Calculated properties

Formula, Space group, System, Theory, Remark, Result
Ru(0001) (clean surface), -, "reaction [C4H9S]* + AlMe3 → Me* + [C4H9S]AlMe2 (AlMe3 = trimethylaluminium) at a full inhibitor layer of butanethiol (bound by BuSH → C4H9S* + ½ H2; 5.7 per nm²), A = 1.57 nm², P = 10 Pa", transition-state theory on optB88-vdW//r²SCAN+rVV10, "not checked against measurements; from a constrained structure, not a true saddle; the top may be a constrained point on the way into the layer; with estimated vibrations", "activation energy for reaction out of the adsorbed state from the Arrhenius equation at 250 °C 2.13 eV; log10 of the rate constant from the adsorbed state in s⁻¹ at 250 °C -8.4; log10 kr (reverse reaction, kr in s⁻¹) at 250 °C 10.4; log10 of the reactive sticking probability at 250 °C -20.5"
gaseous HfBr2, -, -, ωB97M(2)//PBE0-D3(BJ), -, energy of the triplet relative to the singlet 36.5 kJ/mol
nickel silicide Ni3Si, No. 221, C substituting for Si in an off-center position, DFT (PBEsol), not checked against measurements, "formation energy above that of the most favorable C site, at the Ni-rich extreme where the formation energy of a native defect falls to zero 0.61 eV; formation energy above that of the most favorable C site, at the Si-rich extreme where the formation energy of a native defect falls to zero 2.42 eV; relative formation energy of C (most stable site = 0) at chemical potentials midway between the two limits 1.52 eV"
one Zr atom on suspended graphene with a hexa-vacancy comprising one hexagonal ring, -, -, HSE06+rVV10 on r²SCAN+rVV10 geometries, the same calculation in r2SCAN+rVV10 missed its lab check, "binding energy at the most stable site, relative to the free atom (positive = bound) 10.45 eV; energy at the most stable site relative to an adatom on the pristine sheet -8.45 eV"
quartz (SiO2), No. 154, "Mg-N pair (MgSi–NO), charge 0, spin 1/2, about C1 symmetry, nucleus: O with 2 Si at 1.62 to 1.64 Å, 2.71 Å from the atom with the most spin", HSE06 hybrid DFT, -, ¹⁷O principal hyperfine coupling constant (smallest in magnitude) -2.44 MHz; ¹⁷O HFC principal value Aii (second largest in magnitude) -2.96 MHz; largest-magnitude principal value of the ¹⁷O hyperfine tensor -6.50 MHz; core-polarization contribution to the ¹⁷O isotropic hyperfine coupling constant 0.63 MHz
Ni, No. 225, "atomic S_ads on the (111) face, unreconstructed vicinal (557) surface, close-packed A-type steps (square microfacet), terrace width 12.0 Å, one S per 7.3 Å of step length, S at a mid-terrace fcc hollow site, bound to 3 terrace Ni atoms", DFT (PBEsol), converged only to about 0.04 eV, work function minus that of the bare surface 0.03 eV
Si0.5Ge0.5(100)(2×1) at 1 ML Cl coverage (one Cl on each dimer atom), -, "reaction Cl* + Ge2H6 → H* + GeH2(GeH3)Cl, A = 1.22 nm², P = 10 Pa", transition-state theory on HSE06-D3(BJ)//r²SCAN+rVV10, "r2SCAN+rVV10 missed its lab check on sticking probabilities; a lower path may exist; a lower, reacted state exists; one random arrangement of the alloy", "activation energy for reaction out of the adsorbed state from the Arrhenius equation at 250 °C 1.34 eV; log10 of the rate constant from the adsorbed state in s⁻¹ at 250 °C -1.4; log10 kr (reverse reaction, kr in s⁻¹) at 250 °C 2.4; log10 of the reactive sticking probability at 250 °C -14.6"
Ti2CN, No. 141, -, RPBE on rescaled r²SCAN geometries, -, enthalpy of formation -1.23 eV per atom
a-InGaZnO (In:Ga:Zn = 3:1:2), -, "Zn atom (bonded to 4 O; 3.79 Å from the defect) at an O vacancy holding one H (charge +1; as H on metal; the missing O was bonded to 2 In and 1 Ga; nearest metals In at 2.0 Å, In at 2.4 Å, Ga at 2.4 Å, Ga at 3.2 Å and Zn at 3.5 Å)", HSE06 on r²SCAN geometries, such values missed their lab check; a learned potential made the glass, QCC C_Q for Zn-67 25.3 MHz
"ZrO2:Ge (Pca2₁, Ge on 6.25% of cation sites)", -, "Zr30Ge2O64 SQS supercell, one configuration, matched to the polar phase's (111) plane at -1% biaxial strain, own lowest-energy orientation", r²SCAN+rVV10, not checked against measurements, shortest axis of the pseudocubic unit cell 5.023 Å; intermediate edge length of the pseudocubic cell 5.041 Å; long-axis lattice parameter of the pseudocubic cell 5.284 Å
"polar orthorhombic (Pca21) HfO2 with Ce on 6.25% of the cation sites, with the dopants filling adjacent cation planes in turn, normal to the polar phase's c axis", -, "stress-free, Hf30Ce2O64 cell, uniform polarization reversal with oxygen crossing the cation planes, through Pbcm", HSE06 on r²SCAN+rVV10 geometries, not checked against measurements, energy barrier for polarization reversal 193.5 meV per formula unit
an extra F atom in amorphous Ti37Al27C36, -, "in one cell, at the most stable site, with nearby atoms Ti 2.06, Ti 2.16, Ti 2.22, Ti 2.31 Å away, without zero-point energy", PBEsol on rescaled r²SCAN geometries, "not checked against measurements; the glass itself settled at a site, which makes this unsure; a site's energy may be too low, if the glass itself settled; a most stable site has a host atom moved to another place, and a lower one may have been missed; a learned potential made the glass", ΔE_sol per atom from F2(g) at the lowest-energy site -3.14 eV
phosphosilicate glass with one P to eight Si (modelled as Si32P4O74), -, "reaction P-O + HF → P-F + H-O of one molecule with one P-O bond, at one 1.58 Å bond picked for a low transition state, with the attacked P bonded to 4 O, and the leaving O to 1 P and 1 Si at an angle of 137° to the bond", r²SCAN+rVV10, this method missed its lab check on reaction energies; the glass is a bond-switching model, "Gibbs energy of reaction ΔrG (25 °C, all partial pressures 1 bar) -0.18 eV; Gibbs energy of reaction ΔrG (400 °C, all partial pressures 1 bar) 0.39 eV; Gibbs energy of reaction ΔrG (900 °C, all partial pressures 1 bar) 1.12 eV"
indium aluminum nitride InAl7N8, No. 8, "C in an interstitial position (C_i), alloy with an ordered atomic arrangement", DD-RSH-CAM, a lower state may be missing; this method missed its lab check, transition level ε(0/-) measured from the VBM 4.26 eV; transition level ε(0/-) measured down from the CBM 0.97 eV; transition level ε(-/2-) measured from the VBM 4.66 eV; transition level ε(-/2-) measured down from the CBM 0.57 eV
homogeneous gas-phase silylation step CuCl + SiHCl3 → Cu(SiCl3) + HCl, -, -, PW6B95-D3(BJ)//ωB97X-D3(BJ), not checked against measurements, enthalpic barrier at 298 K from infinitely separated reactants along the singlet reaction path 79.6 kJ/mol
first transition state in the aqueous cleavage of the Ge-O bond of Ge(OH)2F-OSiH3 (a cluster model of SiGe's oxide) by HF, -, "3 further explicit waters, etchant at 1 mol/L, associative path; at this point: Ge-F forms and H transfer", B3LYP-D4/C-PCM, -, length of the Ge–O bond to the leaving group 1.753 Å; imaginary-mode frequency νi (magnitude) 106 cm⁻¹; length of the forming Ge–F bond 2.536 Å; angle between the forming bond and the leaving-group bond 80 degrees